Computed values

Al1 Co2 Hf2 Ir2 Mg1 [P-4m2, No. 115] by r2SCAN → Co spin moment magnitude (with SOC) 1.29 μ_B